Simulation summary

r²SCAN gives MgAuW3N5 (R3m) a ρ of 13.06 g/cm^3, an energy above the lowest-energy combination of other phases of 112 meV per atom, a cohesion energy of 5.90 eV/atom and an electronic DOS g(E$_F$) of 0.20 per eV per atom.

r²SCAN gives Nb$_6$In$_3$C$_4$ (P6$_3$/mmc, hexagonal) a calculated electronic band gap of 0.0 eV.

NEVPT2 predicts that Zn$_4$Ta$_2$O$_9$ (P$\bar{3}$c1, trigonal) has a d–d excitation energy to the ³T_2(F) state of nickel(II) of 0.97 eV, a d–d excitation energy to the ³T_1(F) state of nickel(II) of 1.65 eV and an E(³T_1(P)) of Ni²⁺ of 3.27 eV.

HSE06+D3 predicts that ScSBr (R3m, rhombohedral) has a cell volume per atom of 24 Å³/atom.